CSi in No. 186, F_C at the C core of the vacancy-type Frank partial dislocation, 4H polytype, b = 1/4[0001], ξ along ⟨11-20⟩, faulted (0001) plane, lowest-energy core among those searched, 12.3 Å line length per defect by r²SCAN => dNN(F), bulk, q = +1 1.79 angstrom, q_Löwdin(F), bulk, defect charge +1 -0.42 e